Computed values

formula & case & method & remark & harmonic wavenumber [cm-1] & harmonic wavenumber with D in place of H [cm-1] \\
\hline
SiO$_2$(101) (α-cristobalite, 4.9 single silanols/nm²) & band of the O-H stretch of hydrogen-bonded OH bonded to Si (the higher in wavenumber of 2 such; one mode per cell) at the reacting site before the step Ge-O-H* + Hf(NMe2)4 → Ge-O-Hf(NMe2)3* + HNMe2 (earlier: GeCl4 binds at O-H and loses Cl as HCl, then H2O replaces the grafted group's Cl with OH, releasing HCl (three times)), cell area 1.6 nm² & r²SCAN+rVV10 & such values missed their lab check in r2SCAN+rVV10 & 3620 & 2637 \\